Computed values

1. tetragonal Al1 La1 Si1 (space group I41md, No. 109): r2SCAN+rVV10 bulk modulus K 84 GPa
2. trigonal Hf2 Ta1 W3 (space group P-3m1, No. 164): DFT (r2SCAN) bulk modulus K 204 GPa